DFT results

According to HSE, O on N's site next to S on N's site in BN (F-43m) (charge +1, spin 1/2, about Cs symmetry, nucleus: B with 2 N at 1.47 Å and 1 S at 1.70 Å, with the most spin) (remark: this charge is never the stable one; in a test radical the isotropic part was over 25% off the all-electron value) has an A(¹¹B) principal value (smallest in magnitude) of 21.0 MHz, a middle ¹¹B hyperfine tensor eigenvalue (ordered by magnitude) of 24.0 MHz, a largest-magnitude principal value of the ¹¹B hyperfine tensor of 137 MHz and a part of the ¹¹B hyperfine constant a_iso due to core-electron spin polarization of -59.1 MHz.